SnPtS4 [P2/m, #10] was studied in DFT-PBE, where its reciprocal of the direction-averaged inverse hole effective mass equals 0.478 m₀.
Within DFT-PBE, Tl2Te5 [I4/m, #87] is found to have a shear modulus (VRH average) of 8.85 GPa, a Young's modulus (Voigt–Reuss–Hill average) of 21.27 GPa, an elastic stiffness constant C11 of 25.65 GPa, an elastic stiffness constant C12 of -1.14 GPa and an elastic stiffness constant C13 of 6.33 GPa.
LaBiAl2O6 [R32, #155] was studied in SevenNet-l3i5 (machine-learned potential), where its atomic volume equals 11.1 Å3/atom.
CdCoSe2 [R3m] was studied in DFT-PBEsol, where its formation enthalpy equals -0.16 eV/atom.
Within DFT-PBEsol, ordered W0.5Mo0.5C [R-3m, #166] is found to have a formation enthalpy of 0.14 eV/atom.
MoMn [Pm-3m, #221] was studied in LAK, where its computed band-gap energy equals 0.00 eV.
Within PBE+D3(BJ), ordered In0.5Ga0.5Se0.5Te0.5 [P-3m1, #164] (+2% (0001) biaxial strain) is found to have a strain energy per atom of 5.051 meV/atom and an average in-plane stress (tensile positive) of 1.373 GPa.
A 2D form of CoVS2Br2 was studied in revPBE, where its total magnetic moment per atom equals 0.35 μB per atom.
A 2D form of ordered In0.5Ga0.5S0.5Se0.5 (in-plane strain: -0.5%, biaxial) was studied in DFT-PBEsol, where its m_e* equals 0.20 m₀.
Fe5Mo3 [Im-3m, #229] (+3.6% (111) biaxial strain) was studied in SevenNet-l3i5 (machine-learned potential), where its strain energy per atom equals 39.64 meV/atom and its average in-plane stress (tensile positive) equals 13.02 GPa.
Within DFT-PBE, YScGaN3 [P3m1, #156] (ε_[11-20] = +2%, uniaxial) (remark: doubtful) is found to have a m_e* of 0.35 m₀.
Within MACE-MPA-0 (machine-learned potential), YZrFe2Co2 [Imm2, #44] is found to have a formation enthalpy of -0.20 eV/atom.